First-principles data

compound, space group, theory, ΔH_f [eV atom⁻¹]
orthorhombic Dy1 S3 Sc1, Pnma, r2SCANh, -2.35
monoclinic As3 Cu1 Ge1 Si1, Cc, HSE06, -0.09
rhombohedral Ca3 F2 Mg1 N6 Zn6, R3m, r²SCAN, -1.06
ScNbB4, Immm, r²SCAN, -0.95
tetragonal Ge1 Ru2 Ti1, P4/mmm, r2SCAN+rVV10, -0.61
cubic Mg3 N1 Si1, Pm-3m, PBEsol, -0.39
rhombohedral Hf2 Os2 Pd1 Pt1 Sb4 Zr2, R3m, r²SCAN, -0.83
Cr2Mn3As3, I4/mmm, r²SCAN, -0.31
Ta2Nb6O, I4/mmm, r²SCAN, -0.47
InGa3N4, P-43m, r²SCAN, -0.45
orthorhombic ZnSiN2, Pna21, r²SCAN, -0.97
rhombohedral O12 Te3 W1, R-3, r²SCAN, -1.27
CdGe6Te7, R3, r2SCAN+rVV10, -0.09
C29H4, P-1, r2SCAN+rVV10, -0.01
monoclinic Mn1 O6 Pd1 Pt2, P2/m, r2SCAN+U, -1.01
Sc3HfAs4, Pm-3m, r²SCAN, -1.50